Computed values

Ga2Al5Sb7 (space group #160), Pb-on-Al substitution (site 3 of 5), x_Pb = 6.67%
functional: N12
remark: doubtful
net spin moment of the cell: 0.320 μB
largest spin moment on one atom: 0.030 μB

Ca2MgO3 (space group P-3m1), Cu substituting for Mg, 1 in 4
functional: r²SCAN
net spin moment of the cell: 1 μB
largest spin moment on one atom: 0.615 μB